Computed values

clean TiN(100) surface, one impact of a neutral 25 eV H atom, incident along the normal, aimed at a point 0.1 Å from the highest Ti atom, on a line that passes 0.10 Å from Ti 0.2 Å below the top and 0.10 Å from N 2.2 Å below the top, slab at 0 K
functional: r²SCAN molecular dynamics
remark: not checked against measurements; the pseudopotentials make the closest collision's repulsion too high; one trajectory, not a mean; leaves out the loss to the electrons, which may be larger
kinetic energy of the scattered H: 23.46 eV
retained energy fraction of reflected H: 93.8 %
outgoing angle of the reflected hydrogen atom with respect to the surface normal: 21 degrees
angle between the incoming and outgoing velocity vectors of the reflected hydrogen: 159 degrees